* ordered Si0.5Ge0.5O2 (space group Pnc2), neutral Vac_Si, simulation box of 24 atoms: r2SCAN mean outward shift of the defect site's first shell of neighbours 0.105 Å, largest shift of a host atom 0.201 Å
* Hg2CdSe3 (space group P3m1), neutral Vac_Hg (site 1 of 2), simulation box of 24 atoms: r2SCAN mean outward shift of the defect site's first shell of neighbours -0.202 Å, largest shift of a host atom 0.219 Å
* laitakarite (Bi4Se3), neutral Vac_Se (6-fold site), simulation box of 28 atoms: PBE+D3(BJ) mean outward shift of the defect site's first shell of neighbours -0.114 Å, largest shift of a host atom 0.146 Å
* AlCuGe2P4 (space group I-4), neutral Cu_Ge (site 1 of 2), simulation box of 32 atoms: PBE mean outward shift of the defect site's first shell of neighbours -0.078 Å, largest shift of a host atom 0.085 Å
* ordered Ga0.75Al0.25As (space group Cm), neutral Vac_Ga (site 1 of 3), simulation box of 32 atoms: PBE mean outward shift of the defect site's first shell of neighbours -0.172 Å, largest shift of a host atom 0.195 Å
* Al6NiRu (space group P-6m2), neutral Vac_Al (next to 3 Ru), simulation box of 32 atoms: LDA mean outward shift of the defect site's first shell of neighbours -0.019 Å, largest shift of a host atom 0.098 Å
* 2H-zinc(II) selenide, neutral Zn_Se, simulation box of 36 atoms: PBE mean outward shift of the defect site's first shell of neighbours 0.068 Å, largest shift of a host atom 0.117 Å
* TaCaO3 (space group Pm-3m), neutral Vac_O, simulation box of 40 atoms: PBEsol mean outward shift of the defect site's first shell of neighbours -0.583 Å, largest shift of a host atom 0.583 Å